the reaction AlCpCl* → AlCl* + (Cp)* on Al/Ir-terminated IrAl(110)
functional: optB88-vdW//rev-vdW-DF2
remark: the same calculation in rev-vdW-DF2 missed its lab check
activation energy from the adsorbed reactant: 0.38 eV

amorphous oxide with a metal composition of In:Ga:Zn = 2:2:1, O atom (neighbours Ga at 1.87 Å (which has 4 O), Zn at 1.97 Å (4 O), Zn at 2.07 Å (5 O), In at 2.36 Å (6 O)), sample 7, generated by quenching, no defect introduced
functional: HSE06 ΔSCF on r2SCAN geometries
remark: not checked against measurements; a learned potential made the glass
O 1s core-level binding energy shift relative to the O average in the defect-free film: 0.24 eV

HCHO adsorbed on Al/Co-terminated CoAl(110)
functional: rev-vdW-DF2
remark: this method missed its lab check on binding energies
Gibbs free energy change on adsorption (harmonic) at 200 °C and 10 Pa: -0.44 eV
Gibbs free energy change on adsorption (harmonic) at 300 °C and 10 Pa: -0.18 eV
Gibbs free energy change on adsorption (harmonic) at 400 °C and 10 Pa: 0.09 eV

a-InGaZnO4 (cooling rate 270 K/ps), O atom (bonded to 1 Ga and 3 Zn; 2.96 Å from the defect) at interstitial H (charge -1; as H on metal; nearest metals Zn at 1.6 Å, Ga at 2.4 Å, Ga at 2.6 Å, Zn at 3.3 Å and Zn at 3.4 Å)
functional: r2SCAN meta-GGA
remark: such values missed their lab check; a learned potential made the glass; usually not the lowest form at this charge; includes a lasting rearrangement of the glass
nuclear quadrupole coupling constant C_Q of ¹⁷O: -2.70 MHz
ηQ: 0.88

Ru in P63/mmc, in uniaxial strain normal to (11-20), lateral lattice held
functional: r2SCAN meta-GGA
strain energy at 1.2% tensile strain: 3.4 meV atom⁻¹
strain energy at 3% tensile strain: 20.5 meV atom⁻¹
strain energy at 6% tensile strain: 75.7 meV atom⁻¹
strain energy at 9% tensile strain: 155.8 meV atom⁻¹

amorphous In-Ga oxide (In:Ga = 2:1), O atom (bonded to 2 In and 1 Ga at 1.86 to 2.14 Å) (the higher in coupling of 2 such), defect-free, quenched sample 2
functional: HSE06 on r2SCAN geometries
remark: such values missed their lab check; a learned potential made the glass
nuclear quadrupole coupling constant C_Q of ¹⁷O: 6.02 MHz

Mo thermal ALD on Mo(110) with MoOF4 as the precursor and H2O as the co-reactant, doses: 10 Pa for 2 s then 100 Pa for 10 s, with 5 s purges
functional: a mean-field microkinetic model on RPBE//rev-vdW-DF2 (worse than guessing on published processes)
remark: this model missed its lab check; saturation is unsure, as dense layers rebuild the surface; no growth of Mo; that may be false, as this functional puts deposition too far uphill
net Mo loading per cycle at T = 100 °C: 0.00 atoms/nm²
net Mo loading per cycle at T = 200 °C: 0.00 atoms/nm²

A-type lanthanum oxide, N_i center
functional: DD-RSH-CAM
remark: a lower state may be missing; the guest may have taken a host atom's site; r2SCAN misplaces the host's 4f levels; the host's gap may be too wide; this method missed its lab check
transition level (3-/-) above Ev: 4.01 eV
transition level (3-/-) below Ec: 2.28 eV

gas-phase DEA reaction SnFBr + e⁻ → SnF + Br⁻
functional: ωB97M-V//ωB97X-D3(BJ)
remark: not checked against measurements
thermochemical threshold at 0 K: 0.15 eV

MoO2Cl2 adsorbed on a free sheet of graphene, coverage 0.77 per nm², intact
functional: r2SCAN+rVV10
total Bader charge summed over the adsorbate atoms, net of nuclear charge: -0.04 e
ΔWF on adsorption: 0.59 eV

an intermediate of the gas-phase silylation Ru(EtCp)2 + SiH4 → Ru(EtCp)(SiH3) + EtCpH, singlet, whose only reacting bonds are the old Ru-C and the new Ru-Si; EtCpH: 1-ethylcyclopentadiene
functional: PW6B95-D3(BJ)//ωB97X-D3(BJ)
remark: not checked against measurements
ΔH_298 with respect to the isolated reactants: 114.6 kJ/mol

gaseous RuCl2(CO)3, 10 Pa in N2 carrier gas at 100 Pa
functional: ωB97M(2)//PBE0-D3(BJ)
remark: not checked against measurements
lg of the equilibrium fraction of formula units occurring as monomers at 100 °C: -9.1
lg of the equilibrium fraction of formula units occurring as monomers at 200 °C: -5.6
lg of the equilibrium fraction of formula units occurring as monomers at 300 °C: -3.3
lg of the equilibrium fraction of formula units occurring as monomers at 400 °C: -1.7

diamond cubic silicon, Ga_Si–Zn_Si pair, lowest formation energy configuration for each q
functional: DD-r2SCAN
P_min (q = 0), lowest principal value of the elastic dipole tensor Pij (P > 0 for expansion): -1.8 eV
second-largest principal component of the elastic dipole tensor for charge state 0 (positive if the defect expands the lattice): 4.4 eV
P1 in the 0 charge state (elastic dipole principal values ordered P1 ≥ P2 ≥ P3, positive for dilatation of the crystal): 11.1 eV

gas-phase dissociation RuCpEt(CO)2 → RuCpEt(CO) + CO
functional: PBE0-D3(BJ)//ωB97X-D3(BJ)
remark: not checked against measurements
bond dissociation energy (BDE) at 0 K: 1.65 eV

vacancy of B beside an adatom of H in free-standing monolayer h-BN
functional: r2SCAN+rVV10
charge state with the lowest formation energy at midgap EF: -1 e

Cu in Fm-3m, Ag-C pair (Ag on Cu's site and interstitial C), 108-site supercell, 4.04 Å apart, sharing 1 host neighbour, C beside 6 Cu
functional: PBEsol on rescaled r2SCAN geometries
remark: not checked against measurements
binding energy of the complex (positive if association is favoured): 0.008 eV

N (interstitial) at the WSi2(110)∥SiC(111) coincidence interface (tetragonal WSi2, Si-terminated 3C-SiC), 0.71 nm² of interface per solute atom, surface cell ratio 4:9, relative rotation 0.2°, residual SiC strain -1.7% / -2.5%
functional: r2SCAN meta-GGA
remark: not checked against measurements; an idealized interface, with no sites tried inside the SiC
free surface segregation energy, bulk WSi2 interstitial site → WSi2 fracture surface (negative when surface-bound): -4.73 eV

indium zinc oxide (amorphous, 1 In per 2 Zn), Zn atom (bonded to 4 O; 3.52 Å from the defect) at interstitial H (charge -1; as a hydroxyl; nearest metals Zn at 2.4 Å, Zn at 2.5 Å, In at 2.6 Å, In at 2.6 Å and In at 2.8 Å)
functional: HSE06 on r2SCAN geometries
remark: such values missed their lab check; a learned potential made the glass; it may ionize in a larger cell; metals trap two of the electrons, and in HSE06 such forms are almost never as stable as charge +1; includes a lasting rearrangement of the glass
zinc-67 quadrupolar coupling C_Q: 14.3 MHz

Si0.5Ge0.5(100), with OH on each dimer's Si and H on its Ge, on alternate sides of the row, reaction Ge-H* + aniline → Ge-NHPh* + H2, cell footprint 1.22 nm², gas pressure set to 10 Pa
functional: transition-state theory on r2SCAN+rVV10
remark: this method missed its lab check on sticking probabilities; one random arrangement of the alloy; with estimated vibrations
common logarithm of the net per-site reaction rate in s⁻¹ at 150 °C, competition from other reactions ignored: -13.6
common logarithm of the net per-site reaction rate in s⁻¹ at 250 °C, competition from other reactions ignored: -11.2
common logarithm of the net per-site reaction rate in s⁻¹ at 350 °C, competition from other reactions ignored: -9.6
common logarithm of the net per-site reaction rate in s⁻¹ at 450 °C, competition from other reactions ignored: -8.5

an isolated pair of neutral Cl and Cd atoms, lowest electronic state found, relative to the separate atoms
functional: scalar-relativistic LDA
remark: not checked against measurements
interaction energy at a separation of 2.2 Å: -2.318 eV

aqueous Si-Ge scission with HF2⁻ as the etching species (Si(SiH3)2(OH)-GeH3 cluster for SiGe), associative pathway, 3 additional explicit waters, etchant concentration 1 mol/L
functional: PBE0-D3(BJ)/SMD//B3LYP-D4
remark: this method missed its lab check; the change with temperature is unreliable; rough, as its top isn't a saddle; ωB97M-V's barriers for Ge and SiGe are far above those from measured etch rates
per-bond log10 TST rate (rate in s⁻¹) for 1 M etchant at T = 80 °C: 0.8

Sc–O hydrolysis (cluster: ScF2(H2O)-OSc(OH)2(H2O), model for: Sc2O3, reagent and solvent: water), pure-water hydrolysis, 3 explicit water molecules added
functional: ωB97M-V/SMD//B3LYP-D4
remark: this method missed its lab check; includes the metal's uptake of water; the metal may hold too few waters; forms with a further bridge, which can be much lower, were left out
free energy of the pre-reaction complex with respect to the isolated reactants at 25 °C: -81.5 kJ/mol
activation free energy ΔG‡ for breaking the Sc-O bond at 25 °C (referenced to infinitely separated reactants): -24.8 kJ/mol
G(product complex) − G(separated reactants) at 25 °C: -45.6 kJ/mol

gas-phase DEA reaction VOBr3 + e⁻ → VBr3 + O⁻
functional: ωB97M-V//ωB97X-D3(BJ)
remark: not checked against measurements; unsure, as CCSD(T) disagrees; the double hybrid and the other functionals disagree
thermochemical threshold at 0 K: 3.62 eV

loss of one F atom from adsorbed NbF3 to the surface, forming NbF2* and F*, on Si-terminated NbSi2(10-12)
functional: harmonic transition-state theory on RPBE//rev-vdW-DF2
remark: the surface itself rearranges; no saddle, as the path falls straight to the products
log10(k1/s⁻¹), forward step, T = 200 °C: 12.6
log10(k1/s⁻¹), forward step, T = 300 °C: 12.6
log10(k1/s⁻¹), forward step, T = 400 °C: 12.6
log10 of the reverse rate constant in s⁻¹ at 300 °C, per site at unit coverages: 10.5

amorphous oxide with a metal composition of In:Ga:Zn = 2:1:2, O atom (bonded to 2 In, 1 Ga and 1 Zn; 3.05 Å from the defect) at an O vacancy holding two H (charge 0; as two H on metals; the missing O was bonded to 3 In and 1 Ga; nearest metals Ga at 1.9 Å, In at 2.3 Å, In at 2.6 Å, In at 2.6 Å and Ga at 3.3 Å)
functional: LAK on r2SCAN geometries
remark: such values missed their lab check; a learned potential made the glass
nuclear quadrupole coupling constant C_Q of ¹⁷O: -2.86 MHz

gas-phase dissociative electron attachment e⁻ + BH(NMe2)2 → B(NMe2)2⁻ + H
functional: B2GP-PLYP-D3(BJ)//ωB97X-D3(BJ)
remark: not checked against measurements
thermochemical threshold at 0 K: 4.60 eV

gaseous TiO(OH)2, name: dihydroxooxotitanium
functional: ωB97X-D3(BJ)
shortest distance from the central titanium atom to a ligand oxygen atom: 1.601 angstrom
maximum centre-to-ligand Ti–O distance: 1.832 angstrom
smallest O–Ti–O valence angle: 118 deg
largest angle subtended at Ti by two O atoms: 123 deg

amorphous HfO2 on monolayer WSe2, Se vacancy (charge -2; 1.6 Å into the monolayer WSe2 from the interface; nearest its centre are W at 2.4 Å, W at 2.6 Å and W at 2.6 Å) in a stack
functional: PBEsol on HSE06+D3(BJ) geometries
remark: atoms' shifts narrowly missed their lab check; one small model of the interface
initial-state contribution to the defect-induced W 4f binding-energy shift of an atom 2.4 Å from the defect's center: -0.92 eV
defect-induced W 4f XPS binding energy shift in the initial-state approximation for the one atom of the lower-valued of 2 types located 2.6 Å from the center of the defect: -1.18 eV
initial-state contribution to the defect-induced W 4f binding-energy shift ΔEB of an individual atom 2.6 Å from the defect center (algebraically higher of 2 distinct shifts at that distance): -0.93 eV
initial-state contribution to the defect-induced Se 3d binding-energy shift of an atom 3.0 Å from the defect's center: -0.68 eV
initial-state contribution to the defect-induced Se 3d binding-energy shift of an atom 3.1 Å from the defect's center: -0.62 eV
defect-induced initial-state Se 3d binding-energy shift averaged over 2 atoms 3.2 Å from the defect center: -0.58 eV

zinc-blende GaAs in F-43m, Be on Ga's site, charge -1, Td symmetry, local vibrational mode: the only one, 3-fold degenerate
functional: r2SCAN meta-GGA
proportion of the vibrational mode's kinetic energy localised on the beryllium of the defect: 0.93

the aqueous cleavage of the Ge-Si bond of GeH(OH)2-SiH3 (a cluster model of SiGe) by water, 3 further explicit waters, in pure water, direct path with no adduct
functional: ωB97M-V/SMD//B3LYP-D4
remark: this method missed its lab check; ωB97M-V's barriers for Ge and SiGe are far above those from measured etch rates
in vacuo electronic energy contribution to the free energy of activation at 25 °C: 147.3 kJ/mol
continuum solvation correction ΔΔG_solv to the free-energy barrier at 25 °C: -31.0 kJ/mol
ΔZPVE term in ΔG‡ (25 °C): 2.9 kJ/mol
ΔH_therm contribution to ΔG‡(25 °C): -3.5 kJ/mol
activation entropy term −TΔS‡ at 25 °C: 49.5 kJ/mol

gaseous HfOI, name: iodooxohafnium
functional: ωB97M-V//ωB97X-D3(BJ)
Hf(6s) character of the hole left by vertical ionisation: 59 %
Hf(5d) character of the hole left by vertical ionisation: 25 %
I(5p) character of the hole left by vertical ionisation: 4 %
share of the vertical-ionization hole orbital not accounted for by the isolated atoms' occupied shells: 10 %
RMS radius of the orbital vacated by vertical ionization: 1.9 angstrom

tetragonal P42/nmc phase of ZrO2 in which yttrium replaces 6.25% of the cations, filling consecutive cation planes normal to the polar phase's b axis one at a time, and 1.56% of the oxygen atoms are removed for charge balance, unstrained Zr30Y2O63 supercell
functional: HSE06 hybrid DFT
remark: not checked against measurements
short lattice constant of the pseudocubic cell: 5.093 angstrom
median of the three pseudocubic lattice parameters: 5.096 angstrom
maximum pseudocubic lattice parameter: 5.184 angstrom